Calculated properties

crystal & symmetry & system & theory & result \\
\hline
TaMo5N9 & Cm, monoclinic & H at an interstitial site (H_i) & r2SCAN & change of the cell's net moment with one H atom added 0.00 μB \\
ordered Ga0.5Al0.5Sb & P-4m2, tetragonal & - & HSE06 & complexity factor of the holes in HSE06 1.8; hole mass in HSE06, in the lightest direction 0.31 mₑ; hole mass in HSE06, in the heaviest direction 0.32 mₑ; least vertical distance from the holes' band to the next, near its edge, in HSE06 0.01 eV; assured complexity factor of the holes in HSE06 1.8; assured density-of-states mass of the holes in HSE06 0.47 mₑ \\
BaRe2P2 & I4/mmm, tetragonal & - & r2SCAN & bulk modulus 103 GPa \\
Na2MgGeO4 & Pc, monoclinic & - & r2SCAN & volume 13 Å³/atom \\
Zr5In7Al5Sn3 & F222, orthorhombic & - & LDA & density 7.40 g/cm³; energy above competing phases 48 meV/atom; states at Fermi level 0.23 per eV per atom \\
Fe3Co & P4/mmm, tetragonal & - & r2SCAN & shear modulus 101 GPa; Young's modulus 259 GPa \\
palmierite-type Ba3Nb2O8 & - & - & PBEsol & magnetic moment 0.0 μB/atom \\
Cd2BeO3 & Cmc2_1, orthorhombic & - & HSE06 & magnetic moment 0.0 μB/atom \\
Mg2HfZrN4 & R-3m & (01-18) surface & r2SCAN & ionization potential 4.2 eV \\
YGaN2 & Pna2_1, orthorhombic & - & HSEsol & magnetic moment 0.0 μB/atom \\
Sc8C3O6 & P-31m, trigonal & - & r2SCAN & volume 12 Å³/atom \\
NaTa25Te6Se4 & P4, tetragonal & - & r2SCAN+rVV10 & formation energy -0.3 eV/atom \\